Computed values

| compound | space group | case | functional | remark | result |
|---|---|---|---|---|---|
| Al | Fm-3m | Cu-N pair (Cu on Al's site and interstitial N), 108-site supercell | PBEsol on rescaled r2SCAN geometries | not checked against measurements; may not be converged with the k-mesh; only an order of magnitude, with no vibrational entropy | log10 of the equilibrium pairing constant (the pairs' concentration over the product of the lone atoms', all per host atom, in dilute solution at 100 °C) 1.2; log10 of the equilibrium pairing constant (the pairs' concentration over the product of the lone atoms', all per host atom, in dilute solution at 400 °C) 1.2 |
| [Zr(C<sub>7</sub>H<sub>4</sub>O<sub>3</sub>)(H<sub>2</sub>O)<sub>6</sub>]²⁺(aq) | - | square antiprismatic, singlet, ligand bound by 1 carboxyl O and 1 phenolic O; ligand, in any protonation state: salicylate | ωB97M-V/SMD//B3LYP-D4 with no outer waters | - | intrinsic atomic orbital charge on Zr 1.81 e; intrinsic atomic orbital charge on the salicylate ligand -1.06 e; mean intrinsic atomic orbital charge per water ligand 0.21 e; intrinsic atomic orbital charge on the most positive H 0.448 e |
| amorphous In-Zn oxide (In:Zn = 5:1) | - | In atom (bonded to 6 O at 2.08 to 2.26 Å), defect-free, quenched sample 7 | HSE06 on r2SCAN geometries | such values missed their lab check, which had only other elements; a learned potential made the glass | quadrupole coupling C_Q of ¹¹⁵In -168 MHz |
| the reaction H2O* → OH* + H* on Ru(0001) precovered with 1.3 cod per nm² | - | 1.59 nm² cell, cod: 1,5-cyclooctadiene | RPBE//rev-vdW-DF2 | the clean surface's cell may differ in width | energy of the transition state less that on the clean surface, both relative to the gas -0.06 eV |
| gaseous CH3CO | - | name: acetyl radical | G0W0@ωB97X-D3(BJ)//ωB97X-D3(BJ) | not checked against measurements | binding energy of occupied level 1 (counted from the highest, with levels of like energy grouped) 8.6 eV; binding energy of occupied level 2 (counted from the highest, with levels of like energy grouped) 13.1 eV; binding energy of occupied level 3 (counted from the highest, with levels of like energy grouped) 14.2 eV; binding energy of occupied level 4 (counted from the highest, with levels of like energy grouped) 15.7 eV; binding energy of occupied level 5 (counted from the highest, with levels of like energy grouped) 16.1 eV; binding energy of occupied level 6 (counted from the highest, with levels of like energy grouped) 16.3 eV |
| beta-gallium(III) oxide | C2/m, #12 | Fe<sub>Ga</sub>-Al<sub>Ga</sub>, charge 0, spin 5/2, on the Ga site with 6 O at a mean 2.00 Å and the Ga site with 6 O at a mean 2.00 Å, about C1 symmetry, nucleus: O with 1 Ga at 1.84 Å, 1 Al at 1.89 Å and 1 Fe at 1.96 Å, 1.96 Å from the atom with the most spin | r2SCAN on HSE06 geometries | in a test radical the isotropic part was over 25% off the all-electron value | isotropic ¹⁷O hyperfine coupling a -15.2 MHz; axial ¹⁷O hyperfine coupling b (A∥ = a + 2b) -2.59 MHz |
| uncoated wurtzite-phase ZnO (10-10) | - | ordered monolayer of the thiol C12H23F3S (R-SH → RS* + H*, R = 12,12,12-trifluorododecyl, H* on a surface anion), 3.98 molecules per nm², 2 per cell | optB88-vdW on rev-vdW-DF2 geometries | this kind of calculation missed its lab check; such changes were mostly too negative | change in work function on coating (the step in the vacuum level, with no band bending) 0.77 eV |
| Ni at a Σ = 5 (001) twist boundary in fcc Cu | - | substituting on the most compressed Cu site, one solute atom per 0.64 nm² | r²SCAN | this method missed its lab check | segregation energy from a substitutional site in bulk Cu (negative if bound) 0.02 eV |
| polar orthorhombic HfO<sub>2</sub> (space group Pca2_1) with 3.12% of the cations replaced by La and 3.12% by P | - | stress-free, one quasi-random Hf30LaPO64 cell, single domain, axis 1 the long one and 3 along the polarization as counted from fluorite | GGA-PBEsol | not checked against measurements | piezoelectric constant e33 -1.15 C/m²; piezoelectric constant e31 -1.64 C/m²; piezoelectric constant e32 -1.32 C/m²; piezoelectric constant e15 -0.15 C/m²; piezoelectric constant e24 0.69 C/m² |
| β-Si3N4 | P63/m | C on Si's site next to Hf on Si's site, charge 0 | r²SCAN | - | Bader charge of N (one atom 3.2 Å from the defect's centre) -2.16 e; Bader charge of N (one atom 3.4 Å from the defect's centre) -2.32 e; Bader charge of Si (one atom 3.5 Å from the defect's centre) 3.09 e; Bader charge of Si (mean over 2 atoms 4.1 Å from the defect's centre) 3.08 e |
| Ru1 Ti1 | Pm-3m, #221 | vacancy-mediated In diffusion, on Ti's site, paired with a vacancy of Ti | RPBE on r2SCAN geometries | the same calculation in r2SCAN missed its lab check; an upper bound | activation energy of diffusion at a fixed vacancy concentration 2.49 eV |
| TiSi2 | Fddd | randomly placed Ru atoms on Ti sites, 6.2 per 100 lattice sites, or 19% of the Ti sites | GGA-PBEsol | - | density 4.66 g/cm³; volume change from the perfect crystal with as many sites (uncertain by 0.5 points or more) -1.9 % |
| gaseous PtCpCl3 | - | - | ωB97X-D3(BJ) | - | dipole moment 9.60 D |
| single indium atom in place of N in the top plane of the TiN (100) surface | - | In relaxes off the site | BEEF-vdW on rescaled rev-vdW-DF2 geometries | the same calculation in rev-vdW-DF2 missed its lab check on pure metals; run without spin, though it may be magnetic | substitution energy (In taken from gaseous InH3 minus 3/2 H2, N returned to gaseous NH3 minus 3/2 H2) 0.22 eV |
| near-interface carbon interstitial in SiO<sub>2</sub>/4H-SiC(1-100) | - | 1.2 Å into the amorphous SiO2 from interface 2, bonded to 1 C + 3 Si at charge +2, bonded to 4 Si at charge -2 | HISS | one site in one model; one charge is only metastable; includes a wider rearrangement of the stack; the defect moves or rebonds away from this site; the same calculation in HSE06 missed its lab check | transition level above valence band of 4H-SiC (-1/-2) 3.74 eV |
| hexagonal lanthana | - | Al<sub>La</sub>-Al<sub>La</sub>, charge 0, Ci but nearly C2h symmetry, atom: the other of the defect's two Al, with 4 O and 1 Al as neighbours | r²SCAN | - | on-site force constant (stiffest axis, with all other atoms held) 28.8 eV/Å²; on-site force constant (middle axis, with all other atoms held) 27.6 eV/Å²; on-site force constant (softest axis, with all other atoms held) 16.3 eV/Å² |